First-principles data

According to r2SCAN+rVV10, orthorhombic potassium bisulfate (KHSO4) (P2_12_12_1, orthorhombic) has an E_f of -1.69 eV atom⁻¹. Measurements on KHSO4 (Pbca) find a formation enthalpy of -277.1 kcal/mol, or -1.717 eV/atom. At the r2SCAN level, Gd2Ir5SnSi2 (P4/mbm) shows an E_f of -0.83 eV atom⁻¹. According to r2SCAN, orthorhombic NSbTh (Cmcm, orthorhombic) has an E_f of -1.39 eV atom⁻¹. According to r2SCAN+U, monoclinic MgMnNa2O4 (P2/m, monoclinic) has an E_f of -2.21 eV atom⁻¹. At the rev-vdW-DF2 level, orthorhombic rubidium perchlorate (RbClO4) (Cmcm, orthorhombic) shows an E_f of -0.69 eV atom⁻¹. Measurements on RbClO4 (Pnma) find a formation enthalpy of -437.19 kJ/mol (298 K). According to r2SCAN, cubic CoGa2Li (Fm-3m, cubic) has an E_f of -0.23 eV atom⁻¹. At the r2SCAN level, D019 MoRh3 (P63/mmc) shows an E_f of -0.26 eV atom⁻¹. According to r2SCAN, tetragonal O12Si5Ti (I-4, tetragonal) has an E_f of -3.02 eV atom⁻¹.